Simulation summary

When the (10-11) facet of TiO2 (space group P3_221, #154) (7.8 Å film) is calculated with DFT-HSE06, the theoretical band gap is 5.06 eV. As measured, TiO2 (TiO2(B)) has a band gap of 3.0 eV (n-type). We ran SCAN on β-TaNO (space group P2_1/c, #14) and found that its theoretical band gap is 2.23 eV. In the lab, TaNO (P21/c) shows a band gap of 2.5 eV. We ran PBE+D3(BJ) on In2SiGeO7 (space group Cm) and found that its theoretical band gap is 2.47 eV. We ran HSE06@PBE on the (110) surface of zinc-blende AlP (space group F-43m) (11.7 Å film) and found that its theoretical band gap is 2.01 eV. In experiments on bulk AlP (zincblende, F-43m), the band gap is 2.45 eV (298 K, indirect).